* La3Rh2NiSn3 (P-62m): hybrid DFT (HSE06) near-Fermi-level density of states (DOS, window half-width ≈ 0.2 eV) 0.426 states/eV per atom
* TiMnRh2 (P4/mmm): DFT (LDA) near-Fermi-level density of states (DOS, window half-width ≈ 0.2 eV) 0.438 states/eV per atom, average Fermi velocity 2.786 10⁵ m/s, spin polarization near the Fermi level 5.10 %, largest local magnetic moment (spin contribution) 3.672 μB
* (10-10) Mg4Au3As surface (R-3m), 5.3 Å thick: DFT-PBEsol near-Fermi-level density of states (DOS, window half-width ≈ 0.2 eV) 0.273 states/eV per atom
* (11-20) Ti2Ru4PtAl3 surface (R3m), 8.5 Å thick: r2SCAN+SOC near-Fermi-level density of states (DOS, window half-width ≈ 0.2 eV) 0.557 states/eV per atom